LiRb2TeF in P4/mmm, #123 by DFT (LDA) → calculated band gap 0.70 eV
MoSi4C5 in P3m1, #156 by GFN1-xTB (tight binding) → density of states within about 0.2 eV of the Fermi level 0.312 states/eV per atom